* h-yttrium indium oxide, carbon substituting for oxygen (site 3 of 4), 1 in every 18 substituted: rMS-RPBEl net spin moment of the cell 2.001 μB, largest spin moment on one atom 0.766 μB
* cubic zirconium vanadate [Pa-3], bromine substituting for oxygen (next to 1 V), 1 in every 28 substituted: PBEsol (remark: doubtful: the moment doesn't fit the electron count, so bands are partly filled on this k-mesh) net spin moment of the cell 0.869 μB, largest spin moment on one atom 0.326 μB
* RbAlPH [P63mc], Si substituting for P, 1 in 18: BEEF-vdW net spin moment of the cell 1.003 μB, largest spin moment on one atom 0.221 μB
* Li<sub>4</sub>SSe [P4/mmm], nitrogen substituting for sulfur, 1 in every 4 substituted: PBEsol net spin moment of the cell 0.997 μB, largest spin moment on one atom 0.552 μB
* Cr2TiO4 [C2/c], neutral Ti-on-Cr antisite, 28-atom cell: vdW-DF-cx net spin moment of the cell 2.066 μB, largest spin moment on one atom 3.356 μB
* YZnGeN3 [Cc], Ga substituting for Ge, 1 in 6: PBEsol net spin moment of the cell 0.935 μB, largest spin moment on one atom 0.213 μB
* Al<sub>6</sub>BP<sub>7</sub> [R3m], neutral vacancy on the phosphorus sublattice (site 4 of 7), 56 atoms per supercell: r²SCAN+rVV10 (remark: doubtful) net spin moment of the cell 1 μB
* ε-indium sulphide, palladium substituting for indium, Pd doping level: 6.25%: BEEF-vdW (remark: doubtful: the moment doesn't fit the electron count, so bands are partly filled on this k-mesh) net spin moment of the cell 0.750 μB, largest spin moment on one atom 0.282 μB